When Hf4S2Se5Te [P3m1, trigonal] is calculated with PET-OMat-S (machine-learned potential) (remark: doubtful: it includes the strain energy of another functional's geometry), the ΔEf is -1.33 eV per atom.

We ran GAM on lithium zinc silicate (Li2ZnSiO4) [C2/m, monoclinic] and found that its ΔEf is -1.80 eV per atom.